Calculated properties

monoclinic ZrO2, oxygen vacancy, charge +1, spin 1/2, on the O site with 3 Zr at a mean 2.09 Å, about C1 symmetry, nucleus: Zr with 6 O at 2.05 to 2.17 Å, 4.15 Å from the atom with the most spin
functional: DD-PBE0 on HSE06 geometries
remark: hardly checked against measurements for such a metal; the orbital term is left out, and may be large; the isotropic part lacks core polarization
⁹¹Zr anisotropic hyperfine coupling constant b (A∥ = a + 2b): -8.91 MHz

ordered Hf0.5Zr0.5O2 [Pc], hydrogen-oxygen pair (H_{i}–O_{i}), polar orthorhombic phase, Hf and Zr in alternate (001) planes, charge 0, spin 1/2, about C1 symmetry, nucleus: Zr with 8 O at 2.08 to 2.25 Å, 2.23 Å from the atom with the most spin
functional: r2SCAN on HSE06 geometries
remark: this charge is never the stable one; the isotropic part lacks core polarization; in a test radical the isotropic part was over 25% off the all-electron value
⁹¹Zr anisotropic hyperfine coupling constant b (A∥ = a + 2b): 0.82 MHz